Q: What does PBE give for the point defect Cd_Al (site 2 of 3) in ordered BeAl1.5Ga0.5O4 in Pm (substituted fraction x = 1/9)?
A: The cell length a is 7.672 Å, the unit cell dimension b is 3.012 Å, the cell length c is 7.754 Å, the mean distance between the dopant and its 4 nearest neighbours is 2.110 Å and the relative change in volume per atom is 3.169 %.